Calculated properties

* gas-phase ion-pair formation e⁻ + FeCpH(CO) → FeCp(CO)⁺ + H⁻ + e⁻: ωB97M-V//ωB97X-D3(BJ) (remark: not checked against measurements; a ground state's spin is unsure) reaction threshold energy from thermochemistry at 0 K 8.47 eV
* AuF2 + F⁺ + 2e⁻ channel in the electron ionization of gas-phase AuF3: CCSD(T)//ωB97X-D3(BJ) (remark: not checked against measurements) reaction threshold energy from thermochemistry at 0 K 19.22 eV
* gas-phase dissociative ionization e⁻ + SiH3(SMe) → SiH3⁺ + SMe + 2 e⁻: CCSD(T)//ωB97X-D3(BJ) (remark: not checked against measurements) reaction threshold energy from thermochemistry at 0 K 11.65 eV
* gas-phase dissociative electron attachment e⁻ + SnH3(OiPr) → SnH2(OiPr)⁻ + H: PBE0-D3(BJ)//ωB97X-D3(BJ) (remark: not checked against measurements) reaction threshold energy from thermochemistry at 0 K 0.86 eV
* the gas-phase dissociative ionization e⁻ + TiCl3(O2CH) → TiCl2(O2CH)⁺ + Cl + 2 e⁻: ωB97M-V//ωB97X-D3(BJ) (remark: not checked against measurements) reaction threshold energy from thermochemistry at 0 K 11.50 eV
* gas-phase EI fragmentation CF3SF5 + e⁻ → [SF4CF3]⁺ (ion–neutral complex) + F + 2e⁻, parent molecule: trifluoromethylsulfur pentafluoride: B2GP-PLYP-D3(BJ)//ωB97X-D3(BJ) (remark: not checked against measurements) reaction threshold energy from thermochemistry at 0 K 10.85 eV
* dissociative ionization of gas-phase RhF2(NH2) by electron impact to give RhF(NH2)⁺ + F + 2e⁻: B2GP-PLYP-D3(BJ)//ωB97X-D3(BJ) (remark: not checked against measurements; a ground state's spin is unsure; spin-contaminated) reaction threshold energy from thermochemistry at 0 K 12.69 eV
* the gas-phase ion-pair formation e⁻ + TiF3Cl → TiF3⁺ + Cl⁻ + e⁻: CCSD(T)//ωB97X-D3(BJ) (remark: not checked against measurements; some of this molecule's thresholds have a large triples correction) reaction threshold energy from thermochemistry at 0 K 9.95 eV